* orthorhombic SnSi₃C (Imm2, No. 44), Ge substituting for C (GeC) (next to 4 Sn), 1-in-10 replacement: r2SCAN+SOC density of states N(E) averaged over approximately EF ± 0.4 eV 0.075 states/eV per atom